Calculated properties

CsI3Cl2 (No. 38) by r2SCAN, of the electrons alone, at long wavelengths -> Δn 0.682, index of refraction (n) 1.998
KI3Cl2 (Cmcm) by r2SCAN, of the electrons alone, at long wavelengths -> Δn 0.725, index of refraction (n) 1.969
lanarkite-type dilead molybdate by r2SCAN, of the electrons alone, at long wavelengths -> Δn 0.129, index of refraction (n) 2.128 [experiment: refractive index 2.226 (mean index)]
Na2SiO3 (Cc) by r2SCAN, of the electrons alone, at long wavelengths -> Δn 0.023, index of refraction (n) 1.550 [experiment: Na2SiO3 (amorphous): refractive index 1.52 (at 589 nm)]
Ca(ClO2)2 (C2/m) by r2SCAN, of the electrons alone -> Δn 0.350, index of refraction (n) 1.806
Cs2CdSn4 (No. 44) by r2SCAN, of the electrons alone, at long wavelengths -> Δn 1.058, index of refraction (n) 2.708
K7TaAs4 (No. 31) by r2SCAN, of the electrons alone, at long wavelengths -> Δn 0.033, index of refraction (n) 2.286
NH4Na2I3 (No. 44) by r2SCAN, of the electrons alone, at long wavelengths -> Δn 0.003, index of refraction (n) 1.748
CdZnSi2As4 (I-4) by r2SCAN, of the electrons alone, at long wavelengths -> Δn 0.014, index of refraction (n) 3.353
Tl2TeS2 (No. 36) by r2SCAN, of the electrons alone, at long wavelengths -> Δn 0.489, index of refraction (n) 3.343
CaSnTe2 (No. 6) by r2SCAN, of the electrons alone, at long wavelengths -> Δn 0.517, index of refraction (n) 4.530
CsBiNb2O7 (No. 26) by HSE06, of the electrons alone, at long wavelengths -> Δn 0.145, index of refraction (n) 2.042
K3AuTe2 (R-3c) by r2SCAN, of the electrons alone, at long wavelengths -> Δn 0.512, index of refraction (n) 1.988
ZnGaON (No. 31) by r2SCAN, of the electrons alone, at long wavelengths -> Δn 0.054, index of refraction (n) 2.193
NaSiBO4 (No. 173) by r2SCAN, of the electrons alone, at long wavelengths -> Δn 0.007, index of refraction (n) 1.595 [experiment: NaSiBO4 (isometric): refractive index 1.572 (at 589 nm)]
Tl3InCl4 (No. 229) by r2SCAN, of the electrons alone -> Δn 0.000, index of refraction (n) 2.346